reaction Ru(cymene)(tmm)* → Ru(cyclo[C(C(CH3)2)CHCHC(CH3)CHCH])(tmm)* + H* on Ru(0001) precovered with 3.8 NH per nm², 1.59 nm² cell, cymene: p-cymene, tmm: trimethylenemethane by RPBE//rev-vdW-DF2 => transition-state energy relative to that on the clean surface, both referenced to the gas phase 1.09 eV